First-principles data

- zinc-blende SiGe, V_Ge–V_Si complex, an ordered alloy, charge -2, spin 1, about Cs symmetry, nucleus: Si with 4 Ge at 2.40 to 2.42 Å, 2.42 Å from the atom with the most spin, mean of 2 alike: hybrid DFT (HSE06) (remark: the isotropic part lacks core polarization) isotropic ²⁹Si hyperfine coupling a -10.9 MHz, axial ²⁹Si hyperfine coupling b (A∥ = a + 2b) -2.62 MHz
- hexagonal SiC (4H, P6₃mc) containing 3.8×10²⁰ As atoms/cm³ in place of 0.781% of the C atoms, neutral dopant in a periodic supercell, hexagonal site with 4 Si neighbors, undoped r2SCAN lattice parameters, 3m site symmetry, without SOC: DFT (r2SCAN) (remark: not checked against measurements; another form is close in energy, and other methods may prefer it) Fermi level above the conduction band edge 0.165 eV
- gaseous V(NH2)3⁻, quartet, anion of: triamidovanadium: ωB97X-D3(BJ) Hirshfeld charge on the V atom 0.10 e, Hirshfeld charge on each amido ligand -0.37 e, Hirshfeld spin population on the V atom 2.81, Hirshfeld spin population on each amido ligand 0.06
- an adlayer of CH3CH(CH3)O on Si-terminated C49-TiSi2(021) (axes a < c < b), 1.36 nm² cell: RPBE//rev-vdW-DF2 (remark: not checked against measurements; a forced packing, past saturation; may be far too high, as forms that rebuild the surface were set aside) mean formation energy per adsorbate (7.4 per nm², against CH4(g), H2O(g) and H2(g)) 3.83 eV
- 3C-silicon carbide, point defect Sb_C, +1 charge state, 1 × 10²⁰ defects per cm³, excluding phonon scattering by free carriers: r2SCAN + T-matrix and Boltzmann transport (remark: this method missed its lab check on dopants that give free carriers) mean phonon-defect scattering rate from the mass change alone (2 THz) 1.3 ns⁻¹, mean phonon-defect scattering rate from the mass change alone (3 THz) 11 ns⁻¹, mean phonon-defect scattering rate from the mass change alone (4 THz) 90 ns⁻¹, mean phonon-defect scattering rate from the mass change alone (6 THz) 290 ns⁻¹, mean phonon-defect scattering rate from the mass change alone (8 THz) 81 ns⁻¹, mean phonon-defect scattering rate from the mass change alone (12 THz) 74 ns⁻¹
- wurtzite GaN (P63mc), interstitial N, charge 0, spin 1/2, about Cs symmetry, nucleus: N with 4 Ga at 1.92 to 1.97 Å, 3.77 Å from the atom with the most spin, mean of 2 alike: DD-PBE0 on HSE06 geometries isotropic ¹⁴N hyperfine coupling a 5.11 MHz, axial ¹⁴N hyperfine coupling b (A∥ = a + 2b) 1.37 MHz, quadrupole coupling eQVzz/h of ¹⁴N -0.69 MHz, net spin on the atom (in its Voronoi cell) 0.024 electrons
- clean Co(0001), C atom (in CH3O2S; bonded to 3 H and S) of reacted MeSO3H (split into CH3O2S (on Co) and OH (on Co)), θ = 1.19 nm⁻²: r2SCAN ΔSCF on r2SCAN+rVV10 geometries (remark: not checked against measurements; other products may be lower) core-level C 1s binding-energy shift (relative to C bonded to 3 H and S in gaseous MeSO3H, after adding the adsorbate-free surface's work function) -1.93 eV, initial-state part of the C 1s shift (relative to C bonded to 3 H and S in gaseous MeSO3H, after adding the adsorbate-free surface's work function) 0.49 eV, final-state (screening) part of the C 1s shift (relative to C bonded to 3 H and S in gaseous MeSO3H, after adding the adsorbate-free surface's work function) -2.42 eV
- reaction 3 Ir(acac)3(g) + 5 SiH3CH3(g) → Ir3Si5(s) + 9 CH3CHCH2(g) + 9 CH2CO(g) + 1/4 C2H4(g) + 9/2 CO2(g) + 10 H2(g), acac: acetylacetonate: optB88-vdW//rev-vdW-DF2 (remark: this method missed its lab check, putting depositions too far uphill) electronic reaction energy 11.81 eV, reaction free energy with each gas at 1 bar (200 °C) -8.60 eV, reaction free energy with each gas at 1 bar (300 °C) -12.35 eV, reaction free energy with each gas at 1 bar (400 °C) -16.09 eV